Computed values

Calculations on C12H10Ho2O16 (P-1) with r²SCAN+rVV10 yield a shear modulus of 23.6 GPa, a Young's modulus of 61.2 GPa, a Poisson ratio of 0.30, a density of 3.16 g/cm³, a hydrostatic bulk modulus of 36.5 GPa and a universal anisotropy index of 4.6. With r²SCAN, we obtain for PtSn4-type IrSn4 a shear modulus of 41.0 GPa, a Young's modulus of 106 GPa, a Poisson ratio of 0.29, a density of 9.56 g/cm³, a hydrostatic bulk modulus of 83.3 GPa and a universal anisotropy index of 0.26. Calculations on tetragonal BaPdZnGe2 (I-4m2) with r²SCAN yield a shear modulus of 32.9 GPa, a Young's modulus of 85.1 GPa, a Poisson ratio of 0.29, a density of 7.07 g/cm³, a hydrostatic bulk modulus of 68.1 GPa and a universal anisotropy index of 0.26. Calculations on monoclinic C12H8Eu2N4O14 (C2/c) with r²SCAN+rVV10 yield a shear modulus of 15.2 GPa, a Young's modulus of 38.7 GPa, a Poisson ratio of 0.27, a density of 2.74 g/cm³, a hydrostatic bulk modulus of 25.3 GPa and a universal anisotropy index of 3.7. Calculations on orthorhombic KFeUS3 (Cmcm) with r²SCAN yield a shear modulus of 15.6 GPa, a Young's modulus of 40.2 GPa, a Poisson ratio of 0.29, a density of 4.93 g/cm³, a hydrostatic bulk modulus of 29.6 GPa and a universal anisotropy index of 7.8. Calculations on monoclinic NaInI4 (P21/c) with r²SCAN+rVV10 yield a shear modulus of 5.5 GPa, a Young's modulus of 14.0 GPa, a Poisson ratio of 0.27, a density of 4.36 g/cm³, a hydrostatic bulk modulus of 9.9 GPa and a universal anisotropy index of 0.14. Calculations on hexagonal Y3Mg3PtAu2 (P-62m) with r²SCAN yield a shear modulus of 22.1 GPa, a Young's modulus of 60.6 GPa, a Poisson ratio of 0.37, a density of 7.71 g/cm³, a hydrostatic bulk modulus of 80.6 GPa and a universal anisotropy index of 1.0. Calculations on hexagonal NiTa4S8 (P63/mmc) with r²SCAN yield a shear modulus of 60.6 GPa, a Young's modulus of 147 GPa, a Poisson ratio of 0.21, a density of 7.47 g/cm³, a hydrostatic bulk modulus of 78.4 GPa and a universal anisotropy index of 0.75. With r²SCAN, we obtain for TmMn6Sn6 (P6/mmm) a shear modulus of 49.9 GPa, a Young's modulus of 119 GPa, a Poisson ratio of 0.19, a density of 8.09 g/cm³, a hydrostatic bulk modulus of 64.0 GPa and a universal anisotropy index of 0.10. With r²SCAN, we obtain for rhombohedral Be2(BO3)I (R-3c) a shear modulus of 37.4 GPa, a Young's modulus of 97.9 GPa, a Poisson ratio of 0.31, a density of 3.31 g/cm³, a hydrostatic bulk modulus of 78.0 GPa and a universal anisotropy index of 9.3. With r²SCAN, we obtain for cubic NaLuPd6O8 (Pm-3) a shear modulus of 51.7 GPa, a Young's modulus of 142 GPa, a Poisson ratio of 0.37, a density of 8.46 g/cm³, a hydrostatic bulk modulus of 182 GPa and a universal anisotropy index of 0.82. Calculations on orthorhombic Ta3B4 (Immm) with r²SCAN yield a shear modulus of 225 GPa, a Young's modulus of 542 GPa, a Poisson ratio of 0.21, a density of 13.5 g/cm³, a hydrostatic bulk modulus of 309 GPa and a universal anisotropy index of 0.12. When it is measured, the density is 13.5 g/cm³ (D7b, orthorhombic).